formula & symmetry & case & theory & VBM depth below vacuum [eV] \\
\hline
Mg6HfS8 & Fm-3m & (100) surface, ending in Mg4S4 over Mg2HfS4, from the bulk band edges & DFT (r2SCAN) & 5.7 \\
BiMgBaF (102) & P4/nmm & MgF termination above Bi, from the bulk band edges & hybrid DFT (HSE06) & 3.8 \\